DFT-PBEsol predicts that InSnO<sub>3</sub> [P-31m, no. 162] has a median ħω of optical transitions of 5.481 eV.